First-principles data

BeCd2S2Se (I-4m2) | r2SCAN | mean electron effective mass 0.19 m_e
SrInAlTe4 (P4/nbm, No. 125) | TASK | mean electron effective mass 0.23 m_e
BaAl2Ge2O8 (P-3, No. 147) | PBEsol | mean electron effective mass 0.45 m_e
ZnGaAlSeS2Te (P1, No. 1) | r2SCAN (remark: doubtful) | mean electron effective mass 0.23 m_e